DFT results

Formula; Case; Theory; Remark; Core-level F 1s binding-energy shift (relative to F bonded to B in gaseous BF3) [eV]
clean (001) face of HfO2 in the monoclinic phase; "F atom (bonded to B, and to Hf of the surface; F-B 1.57 Å, F-surface Hf 2.08 Å) of intact adsorbed BF3, adsorption density 0.95 nm⁻²"; HSE06 ΔSCF on r²SCAN+rVV10 geometries; "not checked against measurements; the surface is metastable, as it has a lower form; partly dissociated, with a bond stretched by over 18%; at best metastable, as a reacted form is lower; a bond of the surface opens"; -2.30